Computed values

WC-type zirconium monosulfide | HISS | lowest optical phonon frequency at Γ (imaginary shown as negative) 329.0 cm^-1
V₄Mo [R-3m], at 4 GPa | r2SCAN+SOC | DOS within ~0.2 eV of EF 1.343 states/eV per atom
AgCuAl₂Se₄ [I-4], at 4 GPa | r2SCAN+SOC | volume 21.9 A^3/atom
Al₂B₃P₄N [R3m] | hybrid DFT (HSE06) | formation enthalpy -0.03 eV atom⁻¹
Sn₄SSeTe₂ [Pmm2] | MS-B86bl | formation enthalpy -0.26 eV atom⁻¹
WTaRuNi [Pmmm], on the lattice of WMoRuNi | DFT (LDA) | magnetization M 0.00 μ_B/atom
HfMoS₂Te₂ [P3m1] | r2SCAN+rVV10 | formation enthalpy -0.86 eV atom⁻¹
Ba3Ti2S7 [I4/mmm] | optPBE-vdW | volume 24.6 A^3/atom
Ga₂Al₂BiSb₃ [C2] | DFT (r2SCAN) | directional harmonic mean hole mass ⟨1/mh*⟩⁻¹ 0.094 m_e | ω_max(Γ) of the simulation cell 313.6 cm^-1 | mixing energy relative to GaAlBi₂ and GaAlSb₂ in the I-42d structure 3.636 meV atom⁻¹
Nb₆PdAu [Pm-3] | DFT (PBEsol) | DOS within ~0.4 eV of EF 1.118 states/eV per atom | polycrystalline shear modulus in the Voigt-Reuss-Hill approximation 74.43 GPa | E_VRH 198.9 GPa | ω_max(Γ) of the simulation cell 239.9 cm^-1 | mixing energy relative to Nb₃Au and Nb₃Pd in the Pm-3n structure 1.051 meV atom⁻¹ | ν_VRH 0.336
InAl₃N₂As₂ [P3m1] | DFT (PBEsol) | volume 17.4 A^3/atom
InScAlN₃ [C2/m] | DFT (r2SCAN) | volume 10.8 A^3/atom
ZrTaAl₄ [F-43m] | PET-MAD-S 1.6 (machine-learned potential) | B0 133 GPa
MgTaAu2 [Pmmm] | vdW-DF-C09 | DOS within ~0.2 eV of EF 0.574 states/eV per atom | ⟨vF⟩ 6.585 10⁵ m/s
Hf₂Si₂TeSe [P4mm] | hybrid DFT (HSE06) | calculated energy gap 0.00 eV
WVGeSi3 [Amm2] | DFT (r2SCAN) | DOS within ~0.2 eV of EF 0.316 states/eV per atom | Drude plasma energy ħω_p averaged over directions 3.785 eV | ⟨ρλ⟩ (orientational average) 17.15 10⁻¹⁶ Ω m²